Simulation summary

| Crystal | Space group | Functional | Formation enthalpy [eV atom⁻¹] |
|---|---|---|---|
| TiHf2C2N | P-3m1, No. 164 | PET-OMAD-S (machine-learned potential) | -1.3 |
| RuWTaC | P-6m2, No. 187 | r²SCAN | -0.2 |